With HSE06 ΔSCF, we obtain for a Si atom (bonded to 1 F at 1.62 Å and 3 Si at 2.34 to 2.46 Å; bonded to the added F; 1.2 Å into the Si from the interface) at an O vacancy with added 2 F (charge 0; 1.5 Å into the amorphous Si4O5N2 from the interface) in a stack of Si4O5N2 film on the Si(001) substrate (remark: atoms' shifts narrowly missed their lab check; one small model of the interface; the frozen core made Si's shifts 12% too large in test molecules) a Si 2p binding energy shift with respect to the average in the interior of defect-free silicon of 1.21 eV.

Calculations on a Si atom (bonded to 1 O at 1.65 Å, 1 Br at 2.25 Å, 1 Si at 2.31 Å and 1 Ge at 2.32 Å; bonded to the added Br; 0.8 Å into the Si0.75Ge0.25 from the Si0.75Ge0.25/SiO2 interface at the channel's upper face) at a Si dangling bond (backed by one Ge, one O and one Si) with added Br (charge 0; 0.2 Å into the Si0.75Ge0.25 from the Si0.75Ge0.25/SiO2 interface at the channel's upper face) in a stack of HfO2/SiO2 on Si0.75Ge0.25(001) strained to Si with r2SCAN ΔSCF on HSE06 geometries (remark: atoms' shifts narrowly missed their lab check; one small model of the interface; the alloy is an ordered stand-in; the frozen core made Si's shifts 12% too large in test molecules) yield a Si 2p binding energy shift referenced to the average in the interior of defect-free Si0.75Ge0.25 of 1.61 eV.